Cr4Co2IrPt (space group Pmmn)
functional: LDA
bulk modulus: 320 GPa

cubic Li₃IrPd₄Cd₄In₄ (space group P4̄3m)
functional: r²SCAN+rVV10
bulk modulus: 109 GPa

Bi6Hf9Te16 (space group P-1)
functional: r²SCAN+rVV10
bulk modulus: 31 GPa

orthorhombic Li₂FeCrO₄ (space group Imma)
functional: r²SCAN+U
bulk modulus: 141 GPa

orthorhombic CoRuSiP (space group Pmn2₁)
functional: r2SCAN
bulk modulus: 222 GPa

triclinic Hf₂Zn₂N (space group P1̄)
functional: r2SCAN
bulk modulus: 123 GPa

LiSc3O4 (space group I4/mmm)
functional: r2SCAN
bulk modulus: 178 GPa

Mo3Au2N2 (space group P-3m1)
functional: r2SCAN
bulk modulus: 246 GPa

trigonal PdTeSe (space group P3m1)
functional: r²SCAN+rVV10
bulk modulus: 68 GPa

tetragonal Hg₅Cd₃₁Te₂₈Se₈ (space group P4̄m2)
functional: r²SCAN+rVV10
bulk modulus: 42 GPa

trigonal Ti₄Au₂C₂N (space group P3̄m1)
functional: r2SCAN
bulk modulus: 195 GPa

rhombohedral LiCa₃CuO₆ (space group R3̄c)
functional: r2SCAN
bulk modulus: 119 GPa

monoclinic V₃Ge₅As (space group C2)
functional: r2SCAN
bulk modulus: 139 GPa

Ac2MgSiN4 (space group P21/m)
functional: r²SCAN+rVV10
bulk modulus: 128 GPa

hexagonal Ti₅GeSb₃ (space group P6₃/mcm)
functional: PBEsol
bulk modulus: 128 GPa

triclinic AuAlF₈ (space group P1̄)
functional: r²SCAN+rVV10
bulk modulus: 29 GPa